formula  space group  system  functional  volume [Å³/atom]
Ta₅VCo₁₀  Immm, #71  -1.5% biaxial strain parallel to (001)  DFT (PBEsol)  12
Na₂GaBO₄  I4̄, #82  -  DFT (r2SCAN)  11